Calculated properties

tetragonal Li₂MgTiO₄ (lithium magnesium titanium oxide) (I4̄m2, No. 119), (100) surface, 10.1 Å film / HSE06 / mean nearest-neighbour distance: 1.950 Å / film thickness (nucleus to nucleus): 8.746 Å / closest atom–atom distance: 1.844 Å
cubic Cu₆CrO₈ (copper chromium oxide) (Fm3̄m, No. 225), neutral Fᵢ, 30-atom cell / OFR2 / N(E) within ~0.4 eV of EF: 0.372 states/eV per atom / spin polarization near the Fermi level: -1.53 % / total spin magnetic moment of the cell: 4.018 μB / largest on-site spin moment: 2.267 μB
Mn3Rh2Pt (P-3m1), (10-10) surface, 7.4 Å film / vdW-DF2 / net magnetic moment μ: 2.1 μB per atom
Ru₄Ni₃ intermetallic, slab cut parallel to the (100) plane, about 8 Å thick ({221} on the underlying cubic axes) / optB86b-vdW / computed bandgap energy: 0.0 eV
Ba2SrZn (P4mm), (110) surface, 5.7 Å film / r2SCAN / mean nearest-neighbour distance: 3.503 Å / film thickness (nucleus to nucleus): 3.251 Å / closest atom–atom distance: 3.170 Å
MgTlO6I (P312) / SevenNet-0 (machine-learned potential) / lowest zone-centre optic mode frequency (negative when imaginary): 97.80 cm^-1
tetragonal CsKNa₂Mg₄Bi₄ (I4mm, No. 107) / PBEsol (remark: doubtful: the gap is so narrow that the bands may be inverted) / me*: 0.05 mₑ
Na3ScF6 (P21/c), (001) surface, 4.1 Å film / LDA / valence band maximum below the vacuum level: 7.1 eV
monoclinic Li₃Ag₂O₄ (lithium silver oxide) (C2/m, No. 12) / PBEsol / formation enthalpy: -1.1 eV/atom
TiWMoAl9 (Fmm2), neutral Al vacancy (next to 8 Al, 2 Mo and 2 W), 36-atom cell / PBEsol / N(E) within ~0.4 eV of EF: 0.287 states/eV per atom
orthorhombic LiNd₂O₃H (Immm, No. 71) / HISS / largest on-site spin moment: 2.889 μB
rhombohedral CdZn₃Te₄ (cadmium zinc telluride) (R3m, No. 160), (112̄0) surface, 8.7 Å film / HISS / valence band maximum below the vacuum level: 6.0 eV